Calculated properties

| Formula | Theory | Remark | Insulator density [g/cm³] | Insulator's optical permittivity |
|---|---|---|---|---|
| 4H-SiC channel with an a-Hf₀.₆Nb₀.₄O₂.₂ dielectric | DFT-r2SCAN | a learned potential made the glass | 6.234 | 3.920 |
| 3C-SiC channel with an a-Si₀.₉Hf₀.₁O₂ dielectric | DFT-r2SCAN | a learned potential made the glass; this method failed its lab check | 2.778 | 2.253 |
| InGaAs₂ channel with an a-LaYO₃ dielectric | DFT-r2SCAN | a learned potential made the glass; this method failed its lab check | 5.471 | 3.926 |
| amorphous P0.7La0.3O2.2 on 4H-SiC | DFT-r2SCAN | a learned potential made the glass | 3.202 | 2.494 |